Simulation summary

With the study of a defect (r²SCAN+rVV10, against HSE06's band edges, with one trapped carrier's self-interaction removed), we obtain for a Sb-on-Te substitution in ordered Mg₀.₅Cd₀.₅Te in P4̄m2, #115 a mid-gap defect formation energy in the most favourable chemical-potential limit of 0.94 eV.
Calculations on tetragonal Ruddlesden-Popper Sr₃Hf₂O₇ with hybrid DFT (HSE06) yield a min[E_CB2(k) − E_CB1(k)] for k near the CBM (HSE06, up to 5 eV) of 0.22 eV.
Calculations on MgPd₂Si in Pnma, #62 with DFT (r2SCAN) yield an E_f of -0.67 eV atom⁻¹.
Calculations on Au₂TlBi₂ in C2/m, #12 with DFT (r2SCAN) yield a mass density of 12.19 g cm⁻³, an energy above the lowest-energy combination of other phases of 4 meV per atom, a cohesion energy of 2.73 eV atom⁻¹ and a Fermi-level density of states of 0.25 per eV per atom.
Calculations on NaTmMo₂O₈ in P4/nnc, #126 with DFT (r2SCAN) yield an E_f of -2.61 eV atom⁻¹.
Calculations on the (010) surface of Hf2Ti3Ge4 in Pnma with DFT (r2SCAN) yield a surface energy per unit area of 1.77 J m⁻².
With hybrid DFT (HSE06), we obtain for Cd2ZnSe2S in Cmc21 a theoretical direct band gap of 2.02 eV and a theoretical electronic band gap E_g with SOC included of 1.94 eV.
Calculations on the (010) surface of HfSnTe4 in Cmc21 (against: InP) with r²SCAN+rVV10 yield an IE (semilocal DFT) of 4.49 eV and an electron affinity χ from a semilocal functional of 4.14 eV.
With G0W0@r²SCAN, with the vacuum from r²SCAN, we obtain for the (10-1) surface of Mg5HgO6 in C2/m a one-shot GW electron affinity at the most stable facet of 2.02 eV and an ionisation potential of the most stable crystal face from one-shot GW of 5.95 eV.
With HSE06, as a correction to r²SCAN+rVV10, we obtain for the (112̄0) facet of LuGaO₃ in P6₃cm, #185 a HSE06 ionization potential of 7.20 eV and a depth of the HSE06 conduction band edge below the vacuum level at the most stable surface of 2.54 eV.
Calculations on cubic BaSnO3 in Pm-3m with DFT (r2SCAN) yield an optical dielectric constant entering the Fröhlich polaron model of 4.35, a total (electronic + ionic) dielectric constant used for polaron modeling of 18.3 and an average energy of the polar LO modes of 58 meV.
Calculations on ordered ZnTe₀.₂₅Se₀.₇₅ in R3m, #160 with r²SCAN+rVV10 yield a net magnetization of 0.00 μ_B/atom.
Calculations on TiNi2B4 in Immm with DFT (r2SCAN) yield a bulk modulus B of 264 GPa.
With DFT (r2SCAN), we obtain for ordered Ga₀.₅Al₀.₅N in P3m1, #156 a conduction-band effective mass of 0.25 m₀.
With a learned potential, on slabs that it relaxed and DFT didn't, we obtain for ScHfRu₂ in Fm3̄m, #225 a ⟨γ⟩_Wulff (MLIP-relaxed slabs, not DFT-relaxed) of 2.77 J m⁻², a fractional contribution of the dominant facet family to the Wulff surface area, using MLFF-relaxed rather than DFT-relaxed slabs of 51.7 %, a flatness of the Wulff polyhedron based on surface slabs relaxed only with a machine-learned force field of 1, an equilibrium morphology elongation (slabs optimised with an ML potential, not with DFT) of 1 and a Wulff shape sphericity (MLIP-relaxed slabs, no DFT relaxation) of 0.97.
Calculations on Sr3Rh2Sb2 in Pbcm with r²SCAN+rVV10 yield a mass density of 6.43 g cm⁻³, an energy above the lowest-energy combination of other phases of -17 meV per atom, a cohesion energy of 4.21 eV atom⁻¹ and a Fermi-level density of states of 0.28 per eV per atom.
Calculations on the (102) facet of SrIBr in Pnma, #62 with r²SCAN+rVV10 yield a surface energy per unit area of 0.36 J m⁻².
With r²SCAN+rVV10, we obtain for the (112̄0) facet of K₆CdTe₄ in P6₃mc, #186 a surface energy per unit area of 0.31 J m⁻².
Calculations on Ba₃Pd₂Zn₃ in Cmcm, #63 with DFT (r2SCAN) yield an elastic shear modulus of 12 GPa and a Young's modulus of 32 GPa.
With DFT (r2SCAN), we obtain for Y₈Si₂₄O in Pm, #6 (no spin) a V/N of 17.4 Å3/atom.
Calculations on Nd₃Ru₂B₂N₃ in I4/mmm, #139 with DFT (r2SCAN) (remark: 4f moments left out) yield a net magnetization of 0.00 μ_B/atom.
Calculations on ordered Cd₀.₅Zn₀.₅S in P4̄m2, #115 with DFT (r2SCAN) yield a r2SCAN high-frequency relative permittivity of 5.50.
Calculations on ZnTi₂V₂N₃ in P6₃/mmc, #194 with DFT (r2SCAN) yield a mass density of 5.94 g cm⁻³, a cohesion energy of 5.68 eV atom⁻¹ and a Fermi-level density of states of 0.201 per eV per atom.
With r²SCAN+rVV10, we obtain for La3AcO4Cl4 in Pmm2 an E_f of -3.58 eV atom⁻¹.